DFT results

Compound, System, Functional, Remark, ¹⁷O quadrupole coupling constant (C_Q) [MHz]
InGaZnO4 in the amorphous phase, "O atom (bonded to 1 In, 1 Ga and 1 Zn; 3.54 Å from the defect) at an O vacancy holding one H (charge +1; as H on metal; the missing O was bonded to 2 In and 1 Ga; nearest metals Ga at 1.8 Å, In at 2.2 Å, In at 3.0 Å, Ga at 3.7 Å and Ga at 3.7 Å)", LAK on r2SCAN geometries, such values missed their lab check; a learned potential made the glass, 5.25